{"compound": "the gas-phase ion-pair formation e⁻ + GeClI3 → GeClI2⁺ + I⁻ + e⁻", "method": "r2SCAN-D4//ωB97X-D3(BJ)", "remark": "not checked against measurements", "thermodynamic threshold (T = 0 K) [eV]": 7.17}
{"compound": "isolated slab with 6 metal-atom layers built from bulk P21/c ZrO2 in the (100) orientation", "system": "HF coverage of 2 per 28 Å² on each side", "method": "one-shot HSE06 on r2SCAN+rVV10 orbitals and geometries", "remark": "not checked against measurements", "surface formation energy (mean of both faces, relative to the crystal and free HF at 0 K) [J/m²]": -0.7, "relative energy (references: bulk monoclinic P21/c and free HF, 0 K) [meV per cation]": -205.8, "[E(slab + n HF) − E(bare slab) − n E(HF)]/n [eV]": -2.023}
{"compound": "amorphous SiO2 with 4.1 OH/nm²", "system": "reaction O-H* + HfCp(NMe2)3 → O-Hf(C5H5)(NMe2)2* + HNMe2 (HfCp(NMe2)3 = (cyclopentadienyl)tris(dimethylamido)hafnium) at a full inhibitor layer of methanesulfonic acid (bound by MeSO3H + OH* → CH3SO3* + H2O; 3.4 per nm²), 1.45 nm² periodic slab model", "method": "optB88-vdW//r2SCAN+rVV10", "remark": "not checked against measurements; from a constrained structure, not a true saddle; one patch of a glass that a learned potential made; the slab has a lower form", "transition-state energy relative to the separated reactants [eV]": 1.17, "transition-state energy relative to the adsorbed state [eV]": 2.16, "shift of the transition-state energy by the inhibitor, inhibited less uninhibited surface, each at its best site [eV]": 3.07}
{"compound": "OH⁻ attack on a SiH2(OH)-SnH3 cluster representing SiGeSn with Si–Sn bond rupture in aqueous medium", "system": "extra explicit waters: 3, etchant: 1 M, mechanism: associative", "method": "LC-ωPBE-D3(BJ)/SMD//B3LYP-D4", "remark": "this method missed its lab check", "Gibbs free energy of the reactant complex relative to the separated reactants at 25 °C [kJ/mol]": -11.3, "relative Gibbs energy of TS1 (Si-O bond forming and H transfer, 25 °C, separated reactants taken as zero) [kJ/mol]": 43.7, "Gibbs energy change from the separated reactants to the first intermediate (adduct) at 25 °C [kJ/mol]": 16.7, "ΔG of TS2 vs. separated reactants (Si–Sn cleavage, 25 °C) [kJ/mol]": 33.3, "second-intermediate free energy referenced to the free reactants (bond broken, entering group bonded to the centre, 25 °C) [kJ/mol]": -37.1, "Gibbs free energy of TS3 (H transfer) relative to the separated reactants at 25 °C [kJ/mol]": -12.2}
{"compound": "amorphous phase of In-Ga-Zn-O with 2:3:1 cation stoichiometry", "system": "O atom (bonded to 1 In and 2 Ga at 1.83 to 2.19 Å), melt-quench model no. 1, without defects", "method": "r2SCAN with semicore states", "remark": "such values missed their lab check; a learned potential made the glass", "C_Q (e²qQ/h) of ¹⁷O [MHz]": 5.76}
{"compound": "Nb at an Ta site in a-TaN", "system": "arithmetic mean over sites", "method": "RPBE on r2SCAN geometries", "remark": "not checked against measurements; a learned potential made the glass; sites were chosen for an easy hop of the host's atom", "binding energy to a neighboring Ta vacancy (positive = attractive) [eV]": -0.08, "hopping barrier to a neighbouring vacant Ta site [eV]": 1.48, "ΔQ relative to Ta self-diffusion (ΔE_m − E_b, vacancy mechanism, E_b > 0 for attraction) [eV]": -0.10}
{"compound": "hexagonal Ti", "space_group": "P6_3/mmc", "system": "[2-1-10] tensile deformation with full transverse and shear relaxation", "method": "r2SCAN", "remark": "not checked against measurements; in r2SCAN the structure is unstable, or nearly so, even before it's strained; sensitive to the electronic smearing; earlier instabilities weren't tested", "engineering strain at the peak of the tensile stress–strain curve [%]": 6.2}
{"compound": "beta-Ga2O3", "space_group": "C2/m", "system": "interstitial H next to interstitial O, charge +1, at a 3-fold site of O, C1 symmetry", "method": "HSE06 at r2SCAN's lattice", "d_min(H–O) at the defect (80-atom host supercell, 1 k-point) [angstrom]": 1.006, "d(H···O) to the closest acceptor faced by the defect H (80-site supercell, 1 k-point) [angstrom]": 1.497, "O–O bond length at the defect (80-site supercell, single k-point) [angstrom]": 1.405}
{"compound": "antipolar orthorhombic (Pbca) ZrO2 with Ca on 3.12% of the cation sites and compensating vacancies on 1.56% of the O sites", "system": "clamped to the polar phase's (001) plane at -2% biaxial strain, in its own lowest orientation, one quasi-random Zr31CaO63 cell", "method": "HSE06 on r2SCAN+rVV10 geometries", "remark": "not checked against measurements", "energy relative to the polar orthorhombic Pca2_1 film [meV per formula unit]": -33.7}
{"compound": "reaction Ti(N(CH3)2)2* + H* → Ti(N(CH3)2)* + HN(CH3)2* on Si-terminated C49-TiSi2(021) (axes a < c < b)", "method": "harmonic transition-state theory on RPBE//rev-vdW-DF2", "remark": "the saddle is only one stage's, and another may be higher; DFT didn't follow the whole path", "log10 of the site-normalized forward rate constant in s⁻¹ at unit coverages, 200 °C": 0.7, "log10 of the site-normalized forward rate constant in s⁻¹ at unit coverages, 300 °C": 3.1, "log10 of the site-normalized forward rate constant in s⁻¹ at unit coverages, 400 °C": 4.8, "log10 k_b (s⁻¹ per site, unit coverages) at 300 °C": 0.9}
{"compound": "amorphous In-Zn oxide (In:Zn = 1:5)", "system": "O atom (bonded to 4 Zn at 1.91 to 1.95 Å), defect-free, quenched sample 1", "method": "LAK on r2SCAN geometries", "remark": "such values missed their lab check; a learned potential made the glass", "C_Q (e²qQ/h) of ¹⁷O [MHz]": 0.73}
{"compound": "F-Si(100)(2×1) with one Si-F bond on each dimer atom", "system": "recoil ejection of SiF from the surface, one run with SiF recoiling as a unit at an initial 8.553 eV along the outward normal, bound to the surface by 3 Si–Si bonds, its Si starting 1.51 Å below the uppermost atom, 1.18 nm² supercell at 0 K", "method": "r2SCAN molecular dynamics", "atomic-sphere magnetic moment of the SiF group at t = 8.97 fs [μB]": 0.00, "atomic-sphere magnetic moment of the SiF group at t = 18.77 fs [μB]": 0.00, "atomic-sphere magnetic moment of the SiF group at t = 30.52 fs [μB]": 0.17, "atomic-sphere magnetic moment of the SiF group at t = 45.05 fs [μB]": 0.13, "atomic-sphere magnetic moment of the SiF group at t = 60.59 fs [μB]": 0.00, "atomic-sphere magnetic moment of the SiF group at t = 80 fs [μB]": 0.00}
{"compound": "amorphous InGaZnO4", "system": "O atom (bonded to 1 In and 2 Ga; 3.38 Å from the defect) at an O vacancy (charge 0; the missing O was bonded to 1 In, 1 Ga and 1 Zn; nearest metals In at 1.6 Å, Ga at 1.6 Å, Zn at 2.7 Å, Zn at 3.1 Å and Ga at 3.4 Å)", "method": "LAK on r2SCAN geometries", "remark": "such values missed their lab check; a learned potential made the glass; the sign means little, as η is near 1", "C_Q (e²qQ/h) of ¹⁷O [MHz]": -4.19}
{"compound": "Σ67 (337)[1-10] symmetric tilt grain boundary in fcc Au", "method": "r2SCAN", "remark": "this method missed its lab check; a lower structure may exist; may depend on the cell's size", "GB energy [J/m²]": 0.268, "excess volume per unit interface area [angstrom]": 0.21}
{"compound": "interstitial C at the metastable form of the coincidence interface of Si-terminated NiSi2(111) with O-terminated α-quartz SiO2(0001)", "system": "1 solute per 0.88 nm², 7:4 surface unit cell match, twist angle 19.1°, SiO2 strain 2.4% and 2.4%", "method": "RPBE", "remark": "the same calculation in r2SCAN missed its lab check; an idealized interface, with no sites tried inside the SiO2; the partner has distorted; the clean interface may be only metastable; the conductor would break within itself first; the fracture surfaces are metastable; the bare oxygen-rich face may have a lower form", "Rice-Wang change in work of separation per solute atom, solute on the NiSi2 fracture surface (negative if embrittling) [eV]": -0.29}
{"compound": "otherwise clean Ge(001)-2×1", "system": "reaction SiH2Cl* → SiHCl* + H* (decomposition of an adsorbed fragment; the group's H moves to a surface Ge atom that is bonded to its site, and its Si atom bonds to a surface Ge atom that is bonded to its site) at neighbouring atoms of two dimers in one row (Ge-SiH2Cl and Ge-Cl), 2.56 nm² cell", "method": "rev-vdW-DF2//r2SCAN+rVV10", "remark": "not checked against measurements; a state with two lone dangling bonds may have a lower, spin-polarized form", "net energy change on reaction, ΔE [eV]": 0.45}
{"compound": "Si–N bond-breaking reaction between HF and Si(OH)2F-NHSiH3 (silicon nitride in the cluster approximation) under aqueous conditions", "system": "extra explicit waters: 3, etchant: 1 M, mechanism: associative", "method": "ωB97M-V/SMD//B3LYP-D4", "remark": "this method missed its lab check", "Gibbs free energy of the reactant complex relative to the separated reactants at 25 °C [kJ/mol]": 20.0, "G(TS1) − ΣG(isolated reactants) at 25 °C (Si–F bond formation and 2 H transfers) [kJ/mol]": 40.9, "Gibbs energy change from the separated reactants to the first intermediate (adduct) at 25 °C [kJ/mol]": 18.0, "relative Gibbs energy of TS2 (hydrogen transfer, 25 °C, separated reactants as zero) [kJ/mol]": 21.7, "Gibbs free energy change from the separated reactants to the second intermediate, an adduct, at 25 °C [kJ/mol]": -16.7, "Gibbs free energy of TS3 (Si-N bond cleavage) relative to the separated reactants at 25 °C [kJ/mol]": -7.2}
{"compound": "adsorbed cyclo-CCHCHCHCHCH on the (211) surface of rhodium", "method": "rev-vdW-DF2", "shortest adsorbate-to-substrate C–Rh bond distance [angstrom]": 1.98, "maximum C-C bond length within the adsorbate [angstrom]": 1.46}
{"compound": "amorphous TiO2 with 4.1 OH/nm²", "system": "tetrakis(dimethylamido)titanium adsorbed on a full inhibitor layer of butanethiol (bound by BuSH + OH* → C4H9S* + H2O; 2.7 per nm²), 1.46 nm² periodic slab model", "method": "transition-state theory on rev-vdW-DF2//r2SCAN+rVV10", "remark": "not checked against measurements; one patch of a glass that a learned potential made; with estimated vibrations", "base-10 logarithm of the rate constant for desorption of the intact molecule in s⁻¹ at 150 °C": 10.9}
{"compound": "bare Mo(110)", "system": "MoCl5 adsorbed on a full inhibitor layer of ethanol (bound by EtOH → C2H5O* + ½ H2; 5.9 per nm²), less one molecule per cell,, 1.54 nm² cell", "method": "transition-state theory on optB88-vdW//r2SCAN+rVV10", "remark": "not checked against measurements; the inhibitors move aside, over an unknown barrier; the reference layer relaxed to a lower form; with estimated vibrations", "molecular desorption activation energy from the local Arrhenius slope at 400 °C [eV]": 4.67, "base-10 logarithm of the rate constant for desorption of the intact molecule in s⁻¹ at 250 °C": -26.9, "base-10 logarithm of the rate constant for desorption of the intact molecule in s⁻¹ at 400 °C": -16.9, "base-10 logarithm of the rate constant for desorption of the intact molecule in s⁻¹ at 550 °C": -10.5}
{"compound": "F on O's site in amorphous In-Ga oxide (In:Ga = 1:5)", "system": "at an O site originally bonded to Ga at 1.85 Å, Ga at 1.85 Å, Ga at 1.89 Å", "method": "HSE06", "remark": "a learned potential made the glass; not checked against measurements; one site in one model; the ion has left its site, so it's more like an interstitial near a neutral vacancy", "transition level (+/-) below E_c [eV]": -0.33}
{"compound": "protolytic equilibrium [AgCl(H2O)2] ⇌ H⁺ + [AgCl(OH)]⁻ + H2O in aqueous medium", "method": "r2SCAN-D4/SMD//B3LYP-D4 with no outer waters and a literature proton hydration energy", "remark": "the same calculation in ωB97M-V/SMD missed its lab check; the method's mean absolute error on like measurements is 4.0 log units", "ionisation constant pKa at 25 °C": 10.5}
{"compound": "TaN", "space_group": "P-6m2", "system": "WC-type structure, in shear on (11-22) along [-1-123], other stresses relaxed", "method": "RPBE", "true stress in shear at 21% strain [GPa]": 58.2, "true stress in shear at 24.5% strain [GPa]": 63.9, "true stress in shear at 28% strain [GPa]": 65.2, "true stress in shear at 29.8% strain [GPa]": 63.6, "true stress in shear at 31.5% strain [GPa]": 57.8}
{"compound": "substitutional In at the Co site 3.0 Å below the Co/Si-terminated CoSi(100) surface", "method": "r2SCAN+rVV10 on rescaled rev-vdW-DF2 geometries", "remark": "the same calculation in rev-vdW-DF2 missed its lab check on pure metals; the slab may have a lower magnetic state; the clean slab may be magnetic; metastable, as a structure with a displaced host atom lies over 1 eV lower", "incorporation energy of In in place of Co (In supplied by gaseous InH3 minus 3/2 H2, removed atom added to the ferromagnetic Co crystal) [eV]": 1.65}